Calculated properties

We ran r²SCAN+rVV10//rev-vdW-DF2 on MoOI₂* → MoI₂* + O* on the Si-terminated Mo₃Si(110) surface (remark: this method puts whole depositions too far uphill) and found that its ΔE_rxn (species adsorbed separately) is 0.31 eV.
When gaseous In(PH3)⁻ (triplet, anion of: (phosphine)indium) is calculated with ωB97X-D3(BJ), the interatomic distance d(In-P) is 2.803 angstrom.
We ran PW6B95-D3(BJ)//ωB97X-D3(BJ) on the reactant complex of the gas-phase reaction Hf(N(CH3)2)3Cp + SiH3OH → Hf(N(CH3)2)3(OSiH3) + CpH (singlet; second reactant: a molecular model of a lone silanol, in its smallest model; surface modeled: silica) (remark: not checked against measurements) and found that its ΔH(298 K) relative to separated reactants is -59.1 kJ/mol.
When polar orthorhombic Hf₀.₅Zr₀.₅O₂ (space group Pca2₁) ((111) thin film under +3% epitaxial strain, equal biaxial, one Hf₁₆Zr₁₆O₆₄ SQS supercell, single-domain, Cartesian 1 along the longest lattice vector of the polar cell, 3 along +P with fluorite as the zero of polarization) is calculated with r²SCAN+rVV10 (remark: not checked against measurements), the effective piezoelectric coefficient d33,f of a clamped film along the film normal is -0.36 pm/V.
We ran r²SCAN+rVV10 on the reaction O-H* + Hf(NMe2)4 → O-Hf(NMe2)3* + HNMe2 (Hf(NMe2)4 = tetrakis(dimethylamido)hafnium) on amorphous InGaZnO4 with 6.9 OH per nm² (1.16 nm² cell) (remark: one patch of a glass that a learned potential made; the slab has a lower form) and found that its net Bader charge of the reacting O atom at the TS is -1.31 e, its net Bader charge of the reacting H atom at the TS is 0.57 e, its net Bader charge of the reacting Hf atom at the TS is 2.55 e and its net Bader charge of the reacting N atom at the TS is -1.23 e.
When gaseous BaCl (name: barium monochloride) is calculated with ωB97M-V without VV10//ωB97X-D3(BJ) (remark: not checked against measurements), the average static electronic dipole polarizability is 37.4 Å³.
We ran one-shot HSE06 on r²SCAN+rVV10 orbitals and geometries on an isolated HfO₂(110) slab of 5 cation layers cleaved from the bulk polar orthorhombic Pmn21 phase (planes indexed using lattice constants 3.4, 5.1, 3.8 Å, surface oxygen replaced by NH, 2 on each face of the 47 Å² cell) (remark: not checked against measurements) and found that its E_surf (mean of both faces, relative to the crystal and free NH3 and H2O at 0 K) is 2.0 J/m2, its energy above the monoclinic bulk (space group P21/c), with NH₃ and H₂O referenced to the free molecules at 0 K is 709.9 meV per cation, its E(parent bulk) − E(monoclinic P21/c bulk) is 136.2 meV per cation and its reaction energy relative to the bare film per O replaced by NH, with NH₃ consumed and H₂O released (negative if favorable) is 0.989 eV.
When an O vacancy near the interface of amorphous HfO2 on amorphous InGaZn4O7 (1.8 Å into the amorphous InGaZn4O7 from interface 1, total charge +1, reaction: H in the O vacancy → the vacancy + H on a nearby anion) is calculated with r²SCAN (remark: one path at one site in one model; not checked against measurements), the ΔE‡ (forward) is 1.23 eV.
When the gas-phase reaction Si(NHiPr)(NMe2)3 → SiH(NMe2)3 + HN=CMe2 is calculated with transition-state theory on CCSD(T)//PBE0-D3(BJ) (remark: not checked against measurements), the log10(k∞/s⁻¹) at 200 °C is -21.8, the log10(k∞/s⁻¹) at 300 °C is -15.7 and the log10(k∞/s⁻¹) at 400 °C is -11.5.
When Y₂CH₂ (P-3m1) (r2SCAN-optimized geometry) is calculated with r²SCAN + Boltzmann transport with a constant relaxation time (remark: this method missed its lab check on Hall coefficients for a constant mean free path; the mean Hall coefficient's sign depends on the scattering that is assumed), the ordinary R_H at 295 K (H ∥ a, low-field limit, negative if electron-like) is 75.5 ×10⁻¹⁰ m³/C, the low-field ordinary Hall coeff. (295 K, B ∥ c, n-type negative) is 93.7 ×10⁻¹⁰ m³/C and the low-field ordinary Hall constant at 295 K, averaged over field directions (positive if hole-like) is 81.6 ×10⁻¹⁰ m³/C.
When an ordered alloy with N substituting for 1 of 16 C atoms in C (Fd-3m) (electrically neutral R3m cell of C₁₅N, shear loading along [11-2] on (111), fully relaxed apart from the imposed shear) is calculated with r²SCAN (remark: the cell distorts with no load, and only one orientation of that was followed), the energy increase ΔE relative to the unsheared crystal at 1.4% shear strain is 1.6 meV per atom, the energy increase ΔE relative to the unsheared crystal at 3.5% shear strain is 10.0 meV per atom, the energy increase ΔE relative to the unsheared crystal at 5.2% shear strain is 22.2 meV per atom, the energy increase ΔE relative to the unsheared crystal at 6.1% shear strain is 29.9 meV per atom, the energy increase ΔE relative to the unsheared crystal at 7% shear strain is 38.7 meV per atom and the energy increase ΔE relative to the unsheared crystal at 8.8% shear strain is 59.0 meV per atom.
We ran rev-vdW-DF2 on C5H5 adsorbed on Cu(111) (lateral cell area: 1.41 nm²) and found that its work function Φ at 0.7 nm⁻² is 4.54 eV, its mean net charge per adsorbate from Bader analysis, coverage 0.7 per nm² is -0.26 e, its work function Φ at 1.4 nm⁻² is 4.23 eV, its mean net charge per adsorbate from Bader analysis, coverage 1.4 per nm² is -0.31 e, its work function Φ at 2.1 nm⁻² is 4.02 eV and its mean net charge per adsorbate from Bader analysis, coverage 2.1 per nm² is -0.34 e.